First-principles data

* initially clean Si(111)-(2×2) adatom–rest-atom surface after adsorption of 19.5 F atoms per nm², removal of one surface atom as SiF2(g), surface area of 1.53 nm² per cell: rev-vdW-DF2//r2SCAN+rVV10 (remark: not checked against measurements; a rebuilt layer, which a real surface needn't reach; an upper bound) lowest removal energy found among the sites, with any ligands supplied by the surface 1.83 eV
* clean p(2×2)-reconstructed Ge(100) surface with asymmetric (buckled) dimers after uptake of 6.3 I atoms/nm², removal of one surface atom as GeI4(g), surface area of 1.28 nm² per cell: RPBE//r2SCAN+rVV10 (remark: not checked against measurements; an upper bound) lowest removal energy found among the sites, with any ligands supplied by the surface 1.76 eV
* H-terminated 4H-SiC(000-1) (one H per top C atom) after adsorption of 6.1 HF per nm², removal of one surface atom as SiF3(g), surface area of 0.98 nm² per cell: rev-vdW-DF2//r2SCAN+rVV10 (remark: not checked against measurements; a rebuilt layer, which a real surface needn't reach; an upper bound; on the hexagonally stacked one of this polytype's two terraces) lowest removal energy found among the sites, with any ligands supplied by the surface 3.68 eV